DFT results

formula, case, theory, remark, quadrupole coupling C_Q of ⁶⁷Zn [MHz], field-gradient asymmetry η
amorphous InGaZnO4, "Zn atom (neighbours O at 1.98, 1.98, 2.02 and 2.05 Å; nearest metal Ga at 2.98 Å; 2.67 Å from the defect) at an O vacancy (charge +2; the missing O was bonded to 1 In, 1 Ga and 1 Zn; nearest metals Ga at 2.3 Å, In at 2.5 Å, Zn at 2.7 Å, Ga at 2.7 Å and Ga at 3.2 Å)", LAK on r²SCAN geometries, such values missed their lab check; a learned potential made the glass, 49.6, 0.15